{"compound": "Ag2ZnSiTe4", "space_group": "I-4", "method": "the study of doping limits (r2SCAN+rVV10, against HSE06's band edges)", "n-type pinning energy below the CBM [eV]": 0.99, "p-type Fermi-level pinning energy above the valence-band maximum [eV]": 0.02}